Calculated properties

At the PBE level, a neutral O vacancy (6-fold site) in BaSrTi2O6 [R3m] (30-atom cell) shows a maximum change in position of a host atom of 0.304 Å.

According to PW91, ordered LaMg0.75Zn0.25 [#229] (remark: doubtful: it includes the strain energy of another functional's geometry) has an alloy formation enthalpy from the Pm-3m parent compounds LaZn and LaMg of 20.13 meV atom⁻¹.

According to PBEsol, TiTaC2 [#166] has an E_f of -0.85 eV atom⁻¹.

At the PBEsol level, a (010) slab of ordered TiSi0.5Ge0.5 [#12] (3.6 Å thick layer) shows an E_vac − EF of 3.87 eV.